When a V_Zn^0 center in zinc metatitanate (P-1, triclinic) (30-atom cell, μi = μi(pure element)) is calculated with DFT-PBEsol, the defect formation energy is 5.6 eV.